* reactant-side complex (gas-phase oxidative addition, RhCl(CO)$_{2}$ + H$_{2}$O → RhH(OH)Cl(CO)$_{2}$), singlet: ωB97M-V//ωB97X-D3(BJ) (remark: not checked against measurements) ΔH(298 K) relative to separated reactants -107.6 kJ mol⁻¹
* amorphous InGaZnO_x (In/Ga/Zn molar ratio 1/1/4), O atom (bonded to 1 Ga and 2 Zn; 2.65 Å from the defect) at interstitial H (charge -1; as a hydroxyl; nearest metals Zn at 2.4 Å, Zn at 2.5 Å, Ga at 2.5 Å, Ga at 2.8 Å and In at 3.2 Å): r²SCAN (remark: such values missed their lab check; a learned potential made the glass; it may ionize in a larger cell; metals trap two of the electrons, and in HSE06 such forms are almost never as stable as charge +1; includes a lasting rearrangement of the glass) ¹⁷O C_Q -3.75 MHz, quadrupolar asymmetry parameter η$_{Q}$ 0.73
* gaseous TaCl5(NH3)⁻, doublet, anion of: amminepentachlorotantalum: ωB97X-D3(BJ) ∠(Cl–Ta–N)_max 174 deg
* interstitial O in amorphous In-Ga oxide (In:Ga = 1:5), at a site where it rests at charge 0 as a peroxide ion, with O bonded to Ga at 1.91 Å, Ga at 2.07 Å, and O bonded to Ga at 1.98 Å, Ga at 2.29 Å, Fermi level at the conduction band minimum, against ½O2: HISS (remark: a learned potential made the glass; not checked against measurements, and a related check on crystals missed; one site in one model) defect formation energy, q = 0 1.23 eV, defect formation energy, q = -2 -1.88 eV
* Co(acac)2/SiH$_{3}$CH$_{3}$ thermal ALD process for CoSi on CoSi(100) with mixed Co/Si termination, doses: 10 Pa for 2 s then 100 Pa for 10 s, with 5 s purges, acac: acetylacetonate: a mean-field microkinetic model on rev-vdW-DF2 (worse than guessing on published processes) (remark: this model missed its lab check; growth from the precursor alone may be false; the model has no sink for the precursor's carbon, so any that stays limits growth; no growth of CoSi, with solid SiO2 favoured; that may be false, as this functional puts deposition too far uphill; not yet steady) net growth per cycle (GPC) of Co at 100 °C 0.0057 atoms/nm², net growth per cycle (GPC) of Si at 100 °C 0.011 atoms/nm², net growth per cycle (GPC) of Co at 300 °C 0.0067 atoms/nm², net growth per cycle (GPC) of Si at 300 °C 0.013 atoms/nm²
* 4H-carborundum, Co$_{Si}$, on the hexagonal site of Si, net spin 3 μB at charge 0 and 4 μB at charge -1, in a metastable form at charge 0: HISS (remark: the spin is unsure; such values missed their lab check) classical (Franck-Condon) emission energy for radiative electron capture at charge 0 2.37 eV, vertical photoionization energy for electron emission from charge state -1 3.00 eV, vertical luminescence energy for valence-band hole capture, initial defect charge -1 0.68 eV, vertical optical transition energy for hole ionization at q = 0 1.31 eV
* amorphous InGaZnO4 of low density (5.53 g/cm³), Ga atom (bonded to 4 O; 2.57 Å from the defect) at an O vacancy holding one H (charge -1; as H on metal; the missing O was bonded to 1 In and 2 Ga; nearest metals Ga at 1.6 Å, In at 2.3 Å, Ga at 2.6 Å, Zn at 3.5 Å and Ga at 3.5 Å): HSE06 on r2SCAN geometries (remark: such values missed their lab check; a learned potential made the glass; metals trap two of the electrons, and in HSE06 such forms are almost never as stable as charge +1; includes a lasting rearrangement of the glass; the sign means little, as η is near 1) gallium-71 quadrupolar coupling C_Q -18.1 MHz
* CH$_{3}$N(CH)CH* fragmentation step giving CH$_{3}$NCH* + CH* on an Mo(110) slab: RPBE//rev-vdW-DF2 (remark: not checked against measurements) Δ$_{r}$E for separately adsorbed species -1.58 eV
* gas-phase reaction TeH(NCO) → Te + HNCO: transition-state theory on r2SCAN-D4//PBE0-D3(BJ) (remark: not checked against measurements; the products need a change of spin) log10 of the high-pressure-limit rate constant in s⁻¹ at 200 °C -4.3, log10 of the high-pressure-limit rate constant in s⁻¹ at 300 °C -1.2, log10 of the high-pressure-limit rate constant in s⁻¹ at 400 °C 1.0
* reaction H2* + F* → HF* + H* on Al-terminated γ-TiAl(110): rev-vdW-DF2 (remark: not checked against measurements) Δ$_{r}$E for separately adsorbed species 0.68 eV
* single Mn atom on free-standing ML 1H-WS$_{2}$ with an in-plane S divacancy, both vacancies in the top face at adjacent sites: RPBE on r2SCAN+rVV10 geometries (remark: not checked against measurements; assumes that the spin changes freely) E$_{b}$(top→bottom) through the sheet, referenced to the landing site 3.83 eV, through-layer migration barrier for an atom landing on the lower face, relative to its landing site 1.93 eV
* amorphous Ta2O5 with 4.7 OH per nm², bis(tert-butylimido)bis(dimethylamido)molybdenum adsorbed, 1.27 nm² cell: r2SCAN+rVV10 (remark: not checked against measurements; a lower, reacted state exists; crowded by its periodic images; one patch of a glass that a learned potential made; the slab has a lower form) adsorption energy for molecular (undissociated) adsorption, negative if favorable -1.92 eV